Computed values

According to r2SCAN, Nb₃LaO₆ (P6₃22, no. 182) (remark: without LO-TO splitting) has a highest phonon wavenumber at q = 0 (without LO–TO splitting) of 699 cm⁻¹.
At the r2SCANh level, MoHgBa₂O₆ (I4/m, no. 87) shows a high-frequency dielectric constant of 5.14, a wavenumber of the lowest optical phonon at the Γ point of 46 cm⁻¹ and a max. Gamma-point phonon frequency (incl. LO/TO splitting) of 798 cm⁻¹.
According to r2SCAN+rVV10, InAlP2 (I-42d) (temperature: 300) has a lattice thermal conductivity along [001] at 300 K obtained by solving the BTE with r2SCAN force constants of 28.61 W m-1 K-1.
At the HSE06+D3 level, HgCu₂SiTe₄ (I4̄2m, no. 121) shows a calculated minimum vertical gap between the valence and conduction bands of 1.01 eV, a ρ of 6.73 g/cm³ and a decomposition energy (negative if stable) of -16 meV/atom. Measurements on it find a density of 6.551 g/cm³ (stannite, 300 K, X-ray).
According to r2SCAN, Ca2InGa2GeSi2O12F (P21/m) has an average volume per atom of 12 A^3/atom.
At the r2SCAN level, VO₂ (I4/m, no. 87) shows an enthalpy of formation of -2.6 eV/atom. When V2O4 (P21/c) is measured, the formation enthalpy is -342 kcal/mol (298 K).
At the r2SCAN level, LiCuMgGeTe4 (I-4) shows a calculated Eg of 0.9 eV.
At the an optimally tuned hybrid level, Al₂CaO₄ (R3, no. 146) shows a calculated Eg of 6.6 eV.